* Mg2AsN3 (Cmc21): r²SCAN ρ 3.83 g/cm3, E_compound − E_competing phases -139 meV per atom, energy of cohesion 4.10 eV per atom
* ordered Ga0.5Al0.5Te (P-6m2): r²SCAN ρ 4.52 g/cm3, E_compound − E_competing phases 16 meV per atom, energy of cohesion 3.20 eV per atom